First-principles data

r2SCAN run on rhombohedral YOF [R-3m], vanadium (V, which isn't a vacancy) on Y's site finished: Bader charge of the V atom in charge state +2 = 2.28 e, Bader charge of the V atom in charge state +1 = 2.12 e, Bader charge of the V atom in charge state 0 = 1.91 e, Bader charge of the V atom in charge state -1 = 1.54 e, Bader charge of the V atom in charge state -2 = 1.02 e, Bader charge of the V atom in charge state -3 = 0.72 e